Calculated properties

formula	system	functional	remark	result
amorphous indium gallium zinc oxide with an atomic ratio of In:Ga:Zn = 1:3:2	non-defective cell, melt-quench realization 3	LAK ΔSCF on r²SCAN geometries	such values missed their lab check; a learned potential made the glass	shift of the mean ΔBE (O 1s − In 3d) from its value in crystalline In2O3 0.04 eV; change in the site-averaged binding-energy spacing ΔE_B(O 1s − Ga 2p) on going from crystalline β-Ga2O3 to the sample -0.27 eV; shift of the mean ΔBE (O 1s − Zn 2p) from its value in crystalline ZnO -0.32 eV
hydrogen interstitial in the subsurface region of Ir(100)	H: 1.7 at./nm², strongest-binding site ≤ 2.15 Å deep	rev-vdW-DF2	this method missed its lab check on pure metals; the real surface reconstructs, unlike this one	hydrogen absorption energy E_abs referenced to gas-phase 1/2 H2 (negative values are exothermic) 1.10 eV
heavily bismuth-doped 3C-SiC (F-43m, doping concentration 1.8×10²¹ cm⁻³, 3.7% C-site substitution)	periodic charge-neutral doping, pristine r2SCAN lattice constants, SOC not included	HSE06 on r²SCAN geometries	not checked against measurements	host-core-aligned shift of the conduction band minimum (CBM) with doping -0.288 eV; remaining spectral weight at the bottom of the conduction band 91 %; Bi contribution to the conduction band minimum 4.9 %
the reaction cyclo[C(CHCH2)CHCHCHCHCH]* + O* → cyclo[C(CHCH)CHCHCHCHCH]* + OH* on Mo(111)	-	rev-vdW-DF2	this method missed its lab check	activation barrier from reactants adsorbed at infinite separation 1.04 eV
Σ19 (331)[1-10] symmetric tilt grain boundary in fcc Rh	-	r2SCAN	this method missed its lab check	interfacial energy of the grain boundary 1.284 J/m2; V_exc per unit area 0.28 Å
Ru(0001) precovered with one monolayer of H in threefold fcc hollows	reaction HfCp(NMe2)3 → C11H22HfN3* + H* (by C-H scission; HfCp(NMe2)3 = (cyclopentadienyl)tris(dimethylamido)hafnium), 1.01 nm² supercell	r²SCAN+rVV10	not checked against measurements	E(adsorbed products) − E(separated reactants), with the surface annealed -0.19 eV
zincblende Si0.5Ge0.5	chromium replacing silicon (Cr_Si), ordered compound, not a random alloy, M_tot(q = 0) = 2 μB, M_tot(q = -1) = 3 μB	DD-r²SCAN	may be a broken-symmetry spin state; such values missed their lab check	E_em for electron capture at q = 0 (vertical, if radiative) 0.30 eV; optical ionization energy (vertical) for electron detrapping from charge -1 0.55 eV; vertical transition energy for radiative hole capture, initial charge state -1 0.55 eV; E_opt (vertical), hole photoionization to the valence band from charge 0 0.80 eV
short-circuited CoSi2(111)/ZrO2(111)/CoSi2(111) capacitor with a ferroelectric Pca2_1 film and Si-terminated electrodes	single-domain film of 6 cation layers, abrupt interfaces, fluorite CoSi2 coherently strained to the film, cubic fluorite as the polarization reference	r²SCAN+rVV10	not checked against measurements	electrode ε_2 (lower principal value, matched to film, tensile +) -4.5 %; principal strain ε_max of the electrode constrained to the film lattice (negative if compressive) -1.9 %